Computed values

formula & space group & method & volume per atom [Å³ per atom] \\
\hline
tetragonal MnFe$_{6}$PtN$_{2}$ & P4/mmm, no. 123 & DFT (r2SCAN) & 11.3 \\